DFT results

At the harmonic transition-state theory on r²SCAN+rVV10//rev-vdW-DF2 level, H<sub>2</sub>(ads) → 2 H(ads) on Ru(10-15) with 14.8 preadsorbed H atoms per nm² (slab area 1.35 × 10⁻¹⁴ cm² per cell) (remark: the same calculation in rev-vdW-DF2 missed its lab check on clean surfaces' barriers; the layer has a lower arrangement that the search missed) shows a log10 of the reactive uptake coefficient at 300 °C, excluding site blocking by the layer of 0.0.

According to harmonic transition-state theory on rev-vdW-DF2, the surface reaction MoO<sub>2</sub>F<sub>2</sub>_ads → MoOF<sub>2</sub>_ads + O_ads on Mo(110) with 14.3 × 10¹⁴ cm⁻² of preadsorbed Al (slab area 1.12 × 10⁻¹⁴ cm² per cell) (remark: this method missed its lab check on clean surfaces' barriers; may be too fast, as any rise to the separated fragments isn't counted) has a log10 of the reactive sticking probability at 300 °C of 0.0.